Calculated properties

According to HSE06-D3(BJ)//r²SCAN+rVV10, the reaction O-H* + HfCpCl3 → O-HfCl3* + CpH (HfCpCl3 = trichloro(cyclopentadienyl)hafnium) at a full inhibitor layer of butanethiol (bound by BuSH + OH* → C4H9S* + H2O; 3.3 per nm²), less one molecule per cell, on amorphous HfO2 surface bearing 6.7 OH groups per nm² (in-plane cell area 1.19 nm²) (remark: not checked against measurements; one patch of a glass that a learned potential made) has a transition-state energy (relative to the separated reactants) of -0.02 eV, an activation barrier (from the adsorbed state) of 1.66 eV, a shift of the transition-state energy by the inhibitor (inhibited less uninhibited surface, each at its best site) of 1.29 eV, a reaction energy (from the separated reactants to the adsorbed products) of -0.56 eV and a reaction energy (from the separated reactants to the separated products) of -0.86 eV. According to optB88-vdW//r²SCAN+rVV10, the reaction Al(iBu)3 → Al(iBu)2* + iBu* (Al(iBu)3 = triisobutylaluminium) at a full inhibitor layer of aniline (bound by aniline → C6H6N* + ½ H2; 2.7 per nm²) on bare W(110) (1.48 nm² cell) (remark: not checked against measurements; an unconfirmed saddle) has a transition-state energy (relative to the separated reactants) of 1.70 eV, an activation barrier (from the adsorbed state) of 3.24 eV and a shift of the transition-state energy by the inhibitor (inhibited less uninhibited surface, each at its best site) of 4.26 eV.